We ran r2SCAN+rVV10 on the reaction Al-O + H2 → Al-H + H-O of one molecule with one Al-O bond in amorphous LaAlO$_{3}$ network (reacted structure, one 1.78 Å bond chosen as representative, attacked Al (4 O), leaving O (2 Al, 1 La, at 114° and 122° to the bond)) (remark: a learned potential made the glass; other bonds change too) and found that its distance from the attacked Al to the leaving O is 3.34 Å, its distance from the attacked Al to the molecule's attacking H is 1.62 Å, its distance from the molecule's attacking H to the transferred H is 1.30 Å and its distance from the leaving O to the transferred H is 0.99 Å.
We ran r2SCAN+rVV10 on the reaction Al-O + H2 → Al-H + H-O of one molecule with one Al-O bond in amorphous Al$_{3}$O$_{3}$N network (at one 1.79 Å bond picked as typical, with the attacked Al bonded to 2 O and 2 N, and the leaving O to 3 Al at angles of 119° and 139° to the bond, at the transition state) (remark: a learned potential made the glass; other bonds change too; the attacked bond doesn't fully break) and found that its distance from the attacked Al to the leaving O is 2.04 Å, its distance from the attacked Al to the molecule's attacking H is 2.01 Å, its distance from the molecule's attacking H to the transferred H is 1.61 Å and its distance from the leaving O to the transferred H is 0.99 Å.